Computed values

r2SCAN+rVV10 run on clean germanium (001) 2×1 surface under an equibiaxial in-plane strain of −3.0%, reaction SiH4(g) → SiH3* + H* (dissociative adsorption) at the two atoms of one dimer (bare Ge and bare Ge), surface cell area 2.41 nm² finished: product-state bond length of the newly formed Si–Ge bond = 2.37 angstrom, product-state bond length of the newly formed H–Ge bond = 1.54 angstrom
r2SCAN+rVV10 run on hydrogen-passivated silicon (001) surface with 2×1 periodicity, reaction Si2H6(g) + H* → SiH3* + SiH4(g) (exchange with a surface group; the two bonds swap partners) at a surface Ge atom next to Ge, surface cell area 2.36 nm² finished: product-state bond length of the newly formed Si–Ge bond = 2.37 angstrom